When the etch step (*O)3Si(OH) + HF(g) + HF(g) → (*O)3SiF + HF(g) + H2O(g) (HF replacing OH, with a second HF as the proton's relay) on amorphous SiO2 with 4.1 OH per nm² (at a site where one Si atom starts bonded to O at 1.59, O at 1.61, O at 1.64, O at 1.65 Å, 1.45 nm² cell) is calculated with transition-state theory on rev-vdW-DF2//r²SCAN+rVV10 (remark: r2SCAN+rVV10 missed its lab check on barriers; one patch of a glass that a learned potential made; one site of one small amorphous model; the products lie above the transition state; the surface is metastable, as it has a lower form), the log10 k (k in s⁻¹) at 25 °C, starting from the adsorbed state is -8.6, the log10 k (k in s⁻¹) at 250 °C, starting from the adsorbed state is 0.2 and the log10 k (k in s⁻¹) at 600 °C, starting from the adsorbed state is 4.9.